{"compound": "ZrTaSnSe6", "system": "ultrathin sheet", "method": "r2SCAN", "average DOS within approximately ±0.4 eV of the Fermi level [states/eV per atom]": 0.255}
{"compound": "Mg3Pt2Al", "space_group": "Fd-3m", "system": "neutral Al vacancy, 24-atom cell, from the pure elements", "method": "PBE", "remark": "doubtful: it includes the strain energy of another functional's geometry", "formation enthalpy [eV]": 2.35}
{"compound": "monoclinic VSnSe4", "space_group": "P2/m, no. 10", "system": "ultrathin sheet, 2-layer stack", "method": "PBE", "remark": "doubtful", "magnetic moment [Bohr magnetons per atom]": 0.15}
{"compound": "trigonal PtCuAl3(11-20) slab", "space_group": "P3m1, no. 156", "system": "6.4 Å thick", "method": "LDA", "average DOS within approximately ±0.2 eV of the Fermi level [states/eV per atom]": 0.336}
{"compound": "M'-type yttrium tantalate(010) slab", "system": "11.1 Å thick", "method": "PBE", "CBM depth below vacuum [eV]": 3.43}
{"compound": "monoclinic YLuF6", "space_group": "P2/m, no. 10", "system": "neutral V(F) defect (next to 3 F, 2 Lu and 1 Y), periodic cell with 32 atoms", "method": "HSE06@PBE", "calculated widest band gap in the vicinity of the Fermi level [eV]": 7.473, "calculated gap between the highest occupied and lowest unoccupied levels [eV]": 1.558, "total magnetic moment per cell [μ_B]": 1, "largest on-site spin moment [μ_B]": 0.100}
{"compound": "B6C3SeS2", "system": "sheet", "method": "SCAN", "remark": "doubtful", "CBM depth below vacuum [eV]": 3.31}
{"compound": "monoclinic CoNiSi2", "space_group": "P21, no. 4", "method": "PBEsol", "shortest interatomic distance [Å]": 2.300}
{"compound": "hexagonal ordered Sc0.625Al0.375N", "space_group": "P-6m2, no. 187", "system": "neutral V(N) defect (site 2 of 5), periodic cell with 48 atoms", "method": "TPSS", "remark": "doubtful", "total magnetic moment per cell [μ_B]": 0.012, "largest on-site spin moment [μ_B]": 0.001}
{"compound": "InSb", "system": "(110) film, about 9 Å thick", "method": "HSE06@PBE", "calculated direct gap E_g,dir [eV]": 1.168}
{"compound": "orthorhombic ordered Sr0.5Ca0.5H2(010) slab", "space_group": "Pmc21, no. 26", "system": "20.8 Å thick", "method": "HSE06+D3(BJ)", "calculated direct gap E_g,dir [eV]": 3.502}
{"compound": "cubic ZrVMnOs(110) slab", "space_group": "F-43m, no. 216", "system": "4.4 Å thick", "method": "PBE", "remark": "doubtful", "work function Φ [eV]": 3.98}
{"compound": "rhombohedral TiCrC2(11-20) slab", "space_group": "R-3m, no. 166", "system": "8.8 Å thick", "method": "r2SCAN", "surface energy [J/m^2]": 2.91}
{"compound": "orthorhombic ordered Ba0.5Sr0.5O2(100) slab", "space_group": "Pmn21, no. 31", "system": "7.6 Å thick", "method": "PBEsol", "average distance from each atom to its closest neighbor [Å]": 1.848, "slab thickness between the outermost nuclei [Å]": 5.114, "shortest interatomic distance [Å]": 1.484}
{"compound": "Ga2AlP3", "space_group": "Imm2", "method": "SCAN", "calculated direct gap E_g,dir [eV]": 2.299}
{"compound": "thortveitite-type Cd2As2O7", "space_group": "C2/m", "system": "(110) surface, 16.4 Å film", "method": "PBE+D3", "ionization potential (IP) [eV]": 7.26}
{"compound": "tetragonal ordered Sc0.75Ga0.25N(100) slab", "space_group": "I4/mmm, no. 139", "system": "4.5 Å thick", "method": "PBE", "CBM depth below vacuum [eV]": 2.44}
{"compound": "orthorhombic Na6ZnSe2S2", "space_group": "Cmc21, no. 36", "method": "PBEsol", "E_form [eV/atom]": -1.02}
{"compound": "AuCu3-type ScIn3", "space_group": "Pm-3m", "system": "(111) surface, 10.3 Å film", "method": "PW91", "work function Φ [eV]": 3.87}
{"compound": "monoclinic TiIrSi2(010) slab", "space_group": "P21/m, no. 11", "system": "8.0 Å thick", "method": "PBEsol", "surface energy [J/m^2]": 1.56}
{"compound": "CSi2", "space_group": "Imma", "system": "(110) surface, 3.8 Å film", "method": "PBEsol", "surface energy [J/m^2]": 1.43}
{"compound": "monoclinic Cu3In2AlO6(100) slab", "space_group": "C2/m, no. 12", "system": "7.1 Å thick", "method": "LDA", "ionization potential (IP) [eV]": 6.03}
{"compound": "orthorhombic FeCoPd2(110) slab", "space_group": "Pmmm, no. 47", "system": "8.8 Å thick", "method": "LDA", "average DOS within approximately ±0.2 eV of the Fermi level [states/eV per atom]": 1.113, "degree of spin polarisation around E_F [%]": -73.82, "largest on-site spin moment [μ_B]": 2.987}
{"compound": "TlAlPAs", "space_group": "P3m1", "method": "PET-OMat-S+D3(BJ) (machine-learned potential)", "atomic volume [A^3/atom]": 24.8}